According to r²SCAN ΔSCF on r²SCAN+rVV10 geometries, a surface Ru atom (bonded to 3 H and 9 Ru, and to Al of the adsorbate; 0.1 Å above the adsorbate-free surface's top heavy atom) beside intact adsorbed AlMeCl2 on (0001) surface of ruthenium with every fcc hollow occupied by one hydrogen atom (coverage = 0.99/nm2) (remark: its lab check passed, but had no case like this) has a Ru 3d5/2 core-level binding energy (CLBE, Fermi-level reference, aligned to one measured peak) of 279.76 eV, an E$_{B}$(Ru 3d5/2) − E$_{B}$(substrate Ru 3d5/2) of -0.24 eV, an initial-state Ru 3d5/2 chemical shift referenced to the substrate signal of -0.25 eV and a core-hole screening contribution to the Ru 3d5/2 BE shift relative to the substrate signal of 0.01 eV.